DFT results

| formula | space group | case | functional | remark | result |
|---|---|---|---|---|---|
| Al₃Pt | Cmmm, #65 | - | PET-OMat-S (machine-learned potential) | - | volume 15.5 Å³/atom |
| GeIn₂O₇Si | Cm, #8 | - | r²SCAN+D3(BJ)-ATM | - | volume 12.4 Å³/atom |
| Au₄Ge₄LaLi | P4mm, #99 | - | MACE-MPA-0 (machine-learned potential) | - | volume 21.3 Å³/atom |
| Na2Be3S4 | P-6m2 | - | PET-OMat-S (machine-learned potential) | without LO-TO splitting | highest zone-center phonon frequency 713 cm-1 |
| ordered Ta₁.₅Nb₀.₅O₅ | Amm2, #38 | under biaxial strain of -1.2% in the (001) plane | GGA-PBEsol | - | energy relative to the unstrained cell 2.772 meV/atom; mean in-plane stress, positive in tension -2.001 GPa |
| AsO₁₀SbTa₂ | Pm, #6 | under 10 GPa pressure | GGA-PBE | - | volume 12.9 Å³/atom |
| BiSbTe₃ | Cm, #8 | - | PET-OMat-S+D3(BJ) (machine-learned potential) | - | shear modulus (Hill average) 16.69 GPa; Young's modulus (Hill average) 43.36 GPa |
| SeSn | - | two-dimensional structure, biaxial in-plane strain ε = -1% | WC | - | calculated band gap 0.68 eV |
| CSi | Cm, #8 | under uniaxial strain of +0.8% in the [010] direction | GGA-PBE | - | density of states within about 0.2 eV of the Fermi level 0.196 states/eV per atom; energy relative to the unstrained cell 0.544 meV/atom; uniaxial stress, positive in tension 1.933 GPa |
| Co₂Fe₃Ti | Cmmm, #65 | - | GGA-PBE | doubtful | lattice constant a 4.004 Å; lattice constant b 12.17 Å; lattice constant c 2.951 Å; density 7.698 g/cm³; mean distance to the nearest neighbour 2.465 Å; shortest distance from Co to its first shell of neighbours 2.454 Å |
| Al₂CdO₄ | I4̄, #82 | under 4 GPa pressure | PBE0@PBE | - | calculated smallest direct gap 5.692 eV |
| GaTe | - | two-dimensional structure, biaxial in-plane strain ε = +0.75% | MACE-MPA-0+D3(BJ) (machine-learned potential) | - | lowest optical phonon at the zone centre (negative if imaginary) 44.67 cm⁻¹ |
| C₄Hf₃W | Pm3̄m, #221 | - | LAK | - | density of states within about 0.2 eV of the Fermi level 0.258 states/eV per atom |
| GaAlNP | P3m1 | at 3 GPa | PBE+D3 | - | calculated band gap 0.00 eV |
| K2Na2OI2 | I4/mmm | +3.6% shear strain between [100] and [001] | BLYP | - | calculated band gap 1.57 eV |
| C₃GeSi₃Sn | P3m1, #156 | under 3 GPa pressure | LDA (VWN) | - | density of states within about 0.2 eV of the Fermi level 0.229 states/eV per atom |